Calculated properties

Crystal; Space group; System; Theory; Result
trigonal Nb2MoSe4Te2; P3m1, #156; -1.5% [1-100] uniaxial strain; DFT (r2SCAN); density of states within about 0.2 eV of the Fermi level 0.744 states/eV per atom
tetragonal HfFe4Al8; I4/mmm, #139; P = 2.5 GPa; DFT-PBEsol; "density of states within about 0.4 eV of the Fermi level 0.534 states/eV per atom; spin polarisation near the Fermi level -15.72 %; largest spin moment on one atom 1.231 μB; magnetocrystalline anisotropy (positive for an easy axis) -0.103 meV/atom; magnetocrystalline anisotropy per volume (positive for an easy axis) -1.233 MJ/m³; orbital moment of the most magnetic element 0.031 μB"